{"compound": "ZrGeO₄", "space_group": "#65", "method": "DFT (PBEsol)", "formation enthalpy [eV per atom]": -2.54}
{"compound": "zinc-blende SiGe", "space_group": "F-43m", "method": "SCAN", "formation enthalpy [eV per atom]": 0.03}
{"compound": "Pb₂TiSnO₆", "space_group": "#107", "method": "rSCAN", "remark": "doubtful: it includes the strain energy of another functional's geometry", "formation enthalpy [eV per atom]": -2.09}
{"compound": "In₅AlN₆", "space_group": "#115", "method": "DFT-LDA", "formation enthalpy [eV per atom]": -0.58}
{"compound": "Eu₂Fe₁₅Ga₂B₃", "space_group": "#166", "method": "PBE+U", "formation enthalpy [eV per atom]": 0.00}
{"compound": "PbSrTi₂O₆", "space_group": "#38", "method": "revPBE", "formation enthalpy [eV per atom]": -2.70}
{"compound": "Hg₂AsCl", "space_group": "#160", "method": "PW91", "remark": "doubtful: it includes the strain energy of another functional's geometry", "formation enthalpy [eV per atom]": -0.18}
{"compound": "AgAu₄In", "space_group": "#187", "method": "DFT (PBE)", "formation enthalpy [eV per atom]": -0.06}
{"compound": "Fe₂Co₄InAl", "space_group": "#166", "method": "MACE-MPA-0 (machine-learned potential)", "formation enthalpy [eV per atom]": -0.13}
{"compound": "Hf₂VCN₂", "space_group": "#71", "method": "PET-MAD-S 1.6 (machine-learned potential)", "formation enthalpy [eV per atom]": -1.44}
{"compound": "HfWO₅", "space_group": "#107", "method": "revPBE", "formation enthalpy [eV per atom]": -2.49}
{"compound": "GeCdZn4O6", "space_group": "Cm", "method": "DFT-LDA", "remark": "doubtful: it includes the strain energy of another functional's geometry", "formation enthalpy [eV per atom]": -1.38}
{"compound": "SnGe₂Si₃N₈", "space_group": "#6", "method": "DFT (PBE)", "remark": "doubtful: it includes the strain energy of another functional's geometry", "formation enthalpy [eV per atom]": -0.40}
{"compound": "CoPt2NiV4", "space_group": "Pm", "method": "revPBE", "remark": "doubtful: it includes the strain energy of another functional's geometry", "formation enthalpy [eV per atom]": -0.28}
{"compound": "BiPSTe₂", "space_group": "#160", "method": "DFT-LDA", "formation enthalpy [eV per atom]": -0.08}
{"compound": "RhCo", "space_group": "R-3m", "method": "DFT (PBEsol)", "formation enthalpy [eV per atom]": 0.09}